Calculated properties

Au<sub>3</sub>CsO<sub>2</sub> (P-3m1, No. 164) (-2.25% biaxial (10-10) strain at constant perpendicular cell length) was studied in PBE (remark: doubtful), where its m<sub>e</sub>* equals 1.45 m_e.